Calculated properties

crystal  space group  system  functional  result
K2Te2  P63/mmc  interstitial H atom  the study of a defect (r2SCAN, against HSE06's band edges, with one trapped carrier's self-interaction removed)  defect's formation energy in mid-gap, under the growth that favours it 1.42 eV
Na3BN2 (11-1)  P21/c  -  r2SCAN+rVV10  surface energy 0.66 J/m2